Computed values

At the GGA-PBEsol level, a manganese-on-zinc substitution in ZnInGaO4 (R3m) (ordered approximant, q = +1 defect with 4 unpaired e⁻) (remark: its small supercell probably lowers the symmetry) shows a d(Mn–O) for the 5th nearest O atom of 2.05 Å and a spring constant along the line from manganese to the 5th closest oxygen atom of 2.3 eV/Å².
At the GGA-PBEsol level, a manganese interstitial in alpha-Al2O3 (net charge: +3, number of unpaired electrons: 2) shows a d_Mn–O (6 nearest O) of 1.91 Å, a k_stretch(Mn–O) for the 6 nearest O atoms of 10.4 eV/Å², a d_Mn–Al (2 nearest Al) of 2.26 Å and a k_stretch(Mn–Al) for the 2 nearest Al atoms of 10.4 eV/Å².